Sn2Pd3Au2 (C2/m)
functional: SOGGA
remark: doubtful: it includes the strain energy of another functional's geometry
ΔEf: -0.38 eV/atom

Cu5Ag(110) surface (P4/mmm), 5.6 Å film
functional: DFT-LDA
remark: doubtful: it includes the strain energy of another functional's geometry
surface energy per unit area: 2.08 J/m²

Cu3Pt4(100) surface (I4/mmm), 5.4 Å film
functional: HSE
theoretical energy band gap: 0.00 eV

La3CoGa3Ge2 (P-62m), (10-10) surface, 6.2 Å film
functional: HSE
remark: doubtful: it includes the strain energy of another functional's geometry
surface energy per unit area: 0.95 J/m²

V4Ni3CuO14 (P1)
functional: r²SCAN
net magnetization: 0.32 μB/atom

TaNb4Ga3 (I4/mcm)
functional: r²SCAN
ΔEf: -0.40 eV/atom

Sn3Pd4Sr2As (P-4m2), Sn_Pd[0] (site 2 of 3), 30-atom cell
functional: r²SCAN
mean outward NN displacement Δr around the defect: 0.195 Å
max. displacement of host atoms: 0.204 Å

Ga4PtRu3(10-10) surface (R-3m), 4.9 Å film
functional: r²SCAN
nearest-neighbor distance averaged over all atoms: 2.527 Å
extent of the slab's atomic coordinates along the surface normal: 3.744 Å
separation of the closest pair of atoms: 2.489 Å

Sn3Ir2 (C2/c)
functional: HSE
D(E) averaged from about 0.2 eV below to about 0.2 eV above EF: 0.263 states/eV per atom

Ti2IrSi2 (P4/mbm), Co substituting for Ir, 1 in 8
functional: r²SCAN
cell parameter a: 6.081 Å
c-axis length: 3.909 Å
avg. dopant–NN distance (4 neighbors): 2.271 Å
change in average atomic volume: -0.830 %

Co2Ge(100) surface (Pnma), 4.9 Å film
functional: HSE
theoretical energy band gap: 0.00 eV
experiment: bulk Co2Ge (hexagonal, P63/mmc): band gap = 0 eV (metallic, no gap)

Al3Ga4Sb7 (R3), Ge_Ga (site 2 of 2), 1 in 8
functional: SOGGA
substitutional energy: 1.04 eV